Cd2TeSe (Cm, No. 8) (+3% uniaxial strain along [010], other dimensions held) was studied in vdW-DF-cx, where its hole effective mass (harmonic mean over directions) equals 0.161 mₑ, its strain energy equals 5.697 meV atom⁻¹ and its σ_uniaxial (tensile > 0) equals 1.909 GPa.
Within DFT-PBEsol, InGa3Se3S (P3m1, No. 156) (+2% biaxial strain in the (0001) plane) (remark: doubtful: the gap is so narrow that the bands may be inverted) is found to have a hole effective mass (harmonic mean over directions) of 0.152 mₑ.
Within DFT-PBE, Li6PAs (P-6m2, No. 187) (+1.5% biaxial strain in the (10-10) plane) is found to have a hole effective mass (harmonic mean over directions) of 0.483 mₑ, a strain energy of 1.964 meV atom⁻¹ and an average in-plane stress (tensile positive) of 1.337 GPa.
Within DFT-PBE, MgZn5O6 (P3m1, No. 156) is found to have a hole effective mass (harmonic mean over directions) of 0.593 mₑ.
Within mBJ, YGaAlN3 (Cm, No. 8) is found to have a hole effective mass (harmonic mean over directions) of 1.317 mₑ.
HfSnS4 (P-3m1) was studied in PBE+D3(BJ), where its hole effective mass (harmonic mean over directions) equals 0.722 mₑ.
Within LDA (VWN), Ge4SeS3 (Pm) is found to have a hole effective mass (harmonic mean over directions) of 0.462 mₑ.
Within rSCAN, LaScO3 (P3m1, No. 156) is found to have a hole effective mass (harmonic mean over directions) of 1.891 mₑ.
Within DFT (r2SCAN), Pb3AsPO8 (R3m, No. 160) (remark: doubtful) is found to have a hole effective mass (harmonic mean over directions) of 1.602 mₑ.
LaFeAl2O6 (R32, No. 155) was studied in DFT-PBE (remark: not the ground state), where its hole effective mass (harmonic mean over directions) equals 1.276 mₑ and its largest single-site spin moment (m_max) equals 3.925 μ_B.
Within AM05, In4AlP5 (Imm2) (at 8 GPa) is found to have a hole effective mass (harmonic mean over directions) of 0.225 mₑ.
Within DFT-PBEsol, 15R-ZnS (R3m, No. 160) (-1.2% uniaxial strain along [11-20]) is found to have a hole effective mass (harmonic mean over directions) of 0.437 mₑ, a strain energy of 0.918 meV atom⁻¹ and a σ_uniaxial (tensile > 0) of -1.143 GPa. Experimentally, unstrained ZnS (phase not stated) has a hole mass of 0.58 m_e (300 K, zincblende and wurtzite not distinguished).
Ba2PbZr3O9 (P4/mmm) was studied in DFT-PBE, where its hole effective mass (harmonic mean over directions) equals 1.654 mₑ.
GaY2BN4 (Pm, No. 6) was studied in DFT (r2SCAN) (remark: doubtful), where its hole effective mass (harmonic mean over directions) equals 0.704 mₑ.
Within DFT (r2SCAN), Tl2LiBiCl6 (P4/mmm, No. 123) is found to have a hole effective mass (harmonic mean over directions) of 0.211 mₑ.
W2SeTe3 (P-3m1, No. 164) (P-3m1 order with 20% unlike pairs) was studied in PBE+D3(BJ) (remark: doubtful), where its hole effective mass (harmonic mean over directions) equals 0.644 mₑ.